[PBEsol] Pd4GeSi (P-6), -1% biaxial strain in the (0001) plane: lattice constant a = 6.498 angstrom, lattice constant c = 7.038 angstrom, crystallographic density D_x = 10.19 g/cm³, average nearest-neighbour interatomic distance = 2.472 angstrom, shortest Si nearest-neighbour distance = 2.428 angstrom, largest Si–ligand distance in the first coordination shell = 2.567 angstrom